PBEsol predicts that Sr₄Sb₂O (I4mm) ((001) plane strained biaxially by +2.4%) has a volume per atom of 30.6 Å^3/atom.

SCAN predicts that tetragonal SnP has a volume per atom of 22.5 Å^3/atom.

Stillinger-Weber (force field) predicts that ordered Cd₀.₅Hg₀.₅S (R3m) (pressurized to 3 GPa) has a volume per atom of 23.9 Å^3/atom.

r2SCAN+SOC gives LaAuMgSb2 (P3m1) a volume per atom of 30.0 Å^3/atom.